Q: What does r2SCAN+rVV10 give for triclinic C11H12N4O8Zn2 (#2)?
A: The C45 is 2.6 GPa, the C46 is -2.0 GPa and the C56 is -0.7 GPa.

Task: estimate the r²SCAN result for Mg2CuAl (P63/mmc).
Answer: C11 153 GPa, C12 56.0 GPa, C13 23.3 GPa, C33 115 GPa and C44 36.7 GPa

Task: estimate the r²SCAN result for tetragonal Sc2MgIr4In (#123).
Answer: C11 305 GPa, C12 100 GPa, C13 136 GPa, C33 276 GPa, C44 103 GPa and C66 66.7 GPa

Task: estimate the r²SCAN result for hexagonal Zr3Ti2Sn3 (#193).
Answer: C11 210 GPa, C12 113 GPa, C13 40.9 GPa, C33 240 GPa and C44 57.3 GPa

Q: What does r²SCAN give for monoclinic La6N3SeS2 (#12)?
A: The C11 is 191 GPa, the C12 is 58.5 GPa, the C13 is 52.6 GPa, the C22 is 155 GPa, the C23 is 83.2 GPa and the C33 is 164 GPa.

Task: estimate the r²SCAN result for orthorhombic AuScSnSeS2 (#63).
Answer: C44 9.0 GPa, C55 23.9 GPa and C66 31.3 GPa

Q: What does r2SCAN+U give for ZnNiF6 (R-3)?
A: The C15 is -9.6 GPa.

Task: estimate the r²SCAN result for YNi3AlB (P6/mmm).
Answer: C11 232 GPa, C12 123 GPa, C13 96.7 GPa, C33 315 GPa and C44 81.5 GPa

Task: estimate the r2SCAN+rVV10 result for triclinic Au2RuF8 (#2).
Answer: C24 8.1 GPa, C25 -6.6 GPa, C26 -7.7 GPa, C34 -1.9 GPa, C35 3.4 GPa and C36 0.2 GPa

Q: What does r²SCAN give for tetragonal NbMn2Ga5 (#139)?
A: The C11 is 205 GPa, the C12 is 69.8 GPa, the C13 is 78.3 GPa, the C33 is 148 GPa, the C44 is 70.3 GPa and the C66 is 90.8 GPa.

Task: estimate the r²SCAN result for Mg3ZrZn4 (P4/mmm).
Answer: C11 149 GPa, C12 14.9 GPa, C13 53.7 GPa, C33 102 GPa, C44 63.1 GPa and C66 30.5 GPa

Task: estimate the r²SCAN result for monoclinic NiNb4C2S4 (#10).
Answer: C46 -15.5 GPa

Task: estimate the r²SCAN result for monoclinic Sr2Ru3O8 (#12).
Answer: C44 38.2 GPa, C55 51.7 GPa, C66 12.0 GPa, C15 -7.2 GPa, C25 -7.5 GPa and C35 -5.1 GPa

Task: estimate the r²SCAN result for orthorhombic HoScS3 (#62).
Answer: C44 22.1 GPa, C55 51.4 GPa and C66 48.0 GPa

Q: What does r²SCAN give for monoclinic Ca3La2Ir3O14 (#12)?
A: The C46 is 8.2 GPa.

Q: What does r2SCAN+rVV10 give for orthorhombic hydrogen fluoride (HF) (#63)?
A: The C44 is 8.9 GPa, the C55 is 4.4 GPa and the C66 is 6.7 GPa.

Q: What does r²SCAN give for orthorhombic MnPd6Cu5 (#65)?
A: The C44 is 103 GPa, the C55 is 102 GPa and the C66 is 17.2 GPa.

Q: What does r²SCAN give for V2Mo (C2/m)?
A: The C11 is 317 GPa, the C12 is 150 GPa, the C13 is 179 GPa, the C22 is 349 GPa, the C23 is 159 GPa and the C33 is 323 GPa.

Task: estimate the r²SCAN result for cubic VCrFeAl (#216).
Answer: C11 265 GPa, C12 111 GPa and C44 127 GPa

Q: What does r2SCAN+U give for rhombohedral FeCrF6 (#148)?
A: The C15 is -0.3 GPa.

Task: estimate the r²SCAN result for orthorhombic silver tetrathiophosphate (Ag3PS4) (#31).
Answer: C11 65.4 GPa, C12 46.4 GPa, C13 25.9 GPa, C22 80.3 GPa, C23 48.3 GPa and C33 47.9 GPa

Q: What does r²SCAN give for CaPdGa4 (Cmcm)?
A: The C44 is 37.6 GPa, the C55 is 48.8 GPa and the C66 is 30.3 GPa.

Task: estimate the r²SCAN result for cubic YVFe4 (#216).
Answer: C11 180 GPa, C12 86.0 GPa and C44 67.6 GPa

Task: estimate the r²SCAN result for monoclinic Pd8Ga2Se (#12).
Answer: C46 6.8 GPa